monoclinic HfO₂(001) bearing 7.6 bridging OH per nm² (hydroxylated), reaction O-H* + O-BCl2* → (O)2BCl* + HCl (later ligand exchange; following O-H* + BCl3 → O-BCl2* + HCl; the grafted B is bonded to two O of the surface), lateral cell size 1.06 nm² | r2SCAN+rVV10 (remark: the saddle covers only part of the step) | H-Cl distance at the transition state (a bond that the reaction forms) 3.12 Å | O-H distance at the transition state (a bond that the reaction breaks) 0.98 Å | B-Cl distance at the transition state (a bond that the reaction breaks) 2.15 Å